Mg3Ti2O7 (Cmc21) was studied in r2SCAN, where its c-axis electron effective mass equals 1.3 m_0, its electron effective mass along the b axis equals 3.8 m_0 and its electron effective mass along a equals 10 m_0.
Within r2SCAN+rVV10, C18H12CuKN2O2 (P-1) is found to have a volume of 10.1 Å³/atom.
Within r2SCAN, HfCo2SiC (Cmcm) is found to have an ωp of 1.80 eV, a r.m.s. Fermi speed of 2.16 ×10⁵ m/s, a figure of merit ρ0λ of 35.5 ×10⁻¹⁶ Ω m², a minimum plasma energy ħω_p of 1.49 eV, a largest principal plasma frequency of 2.00 eV and an electrical resistivity times electron mean free path (ρ·λ) for transport along the best axis of 29.3 ×10⁻¹⁶ Ω m².
Within r2SCAN, AgRuO4 (I41/a) is found to have a G-modulus of 18.2 GPa, a modulus of elasticity of 49.3 GPa, a Poisson's ratio ν of 0.36, a ρ of 5.85 g/cm³, a B of 55.6 GPa and an elastic anisotropy (universal index) of 0.31.
Within r2SCAN+rVV10, the 119Sn Mössbauer effect in Cs2BeSnTe4 (Fddd) is found to have a Sn isomer shift relative to CaSnO3 or SnO2 of 1.69 mm/s, a Mössbauer quadrupole splitting of tin of -0.09 mm/s, an EFG tensor eigenvalue Vzz for Sn of 1.09 ×10²¹ V/m² and a ηQ(Sn) of 0.47.
Cs2N2S (C2/c) was studied in r2SCAN+rVV10 shifted to the HSE06 gap, where its long-wavelength refractive index equals 2.11, its high-frequency dielectric constant equals 4.46, its index of refraction at 589 nm equals 2.64, its Δn (long-wavelength limit) equals 0.027, its birefringence value (Δn) at λ = 589 nm equals 0.098 and its direct absorption edge (α = 1 μm⁻¹) equals 2.36 eV.
Within HSE06, AuV2O6 (C2/c) is found to have a computed Eg^dir of 1.40 eV and a computed E_gap with SO coupling of 1.36 eV.
Pd5Ge (C2/m) was studied in r2SCAN, where its ωp equals 3.57 eV, its r.m.s. Fermi speed equals 3.78 ×10⁵ m/s, its figure of merit ρ0λ equals 16.0 ×10⁻¹⁶ Ω m², its minimum plasma energy ħω_p equals 3.36 eV, its largest principal plasma frequency equals 3.85 eV and its electrical resistivity times electron mean free path (ρ·λ) for transport along the best axis equals 14.7 ×10⁻¹⁶ Ω m².
Within r2SCAN+rVV10, KNa3Al4Se6 (C2/m) is found to have a VB1–VB2 splitting of 0.97 eV.
VCo2Pt2 (Cmcm) was studied in r2SCAN, where its nearest-neighbour spacing d(Co–Co) equals 2.55 Å, its dNN(Co–Pt) equals 2.56 Å, its dNN(V–Pt) equals 2.57 Å and its nearest-neighbour spacing d(Pt–Pt) equals 2.67 Å.
Rb3ZnBr5 (Pnma) was studied in r2SCAN+rVV10, where its mean Bader effective charge QB of Rb equals 0.85 e, its mean Bader effective charge QB of Zn equals 1.00 e and its mean Bader effective charge QB of Br equals -0.71 e.
Ti4RuRh3 (P4/mmm) was studied in r2SCAN, where its titanium 3d occupation number per atom equals 2.7, its normalized first moment of the occupied Ti 3d projected density of states about EF equals -2.93 eV, its ruthenium 4d occupation number per atom equals 7.4, its normalized first moment of the occupied Ru 4d projected density of states about EF equals -3.33 eV, its rhodium 4d occupation number per atom equals 8.3 and its normalized first moment of the occupied Rh 4d projected density of states about EF equals -3.69 eV.